First-principles data

LaPd$_4$Zn [F$\bar{4}$3m, no. 216] by HSE06 => computed band-gap energy 0.0 eV
Ru$_3$Ni$_3$Ge$_2$Si$_2$ [Cm, no. 8], on the lattice of Co3Ni3Ge2Si2 by HSE06 => computed band-gap energy 0.0 eV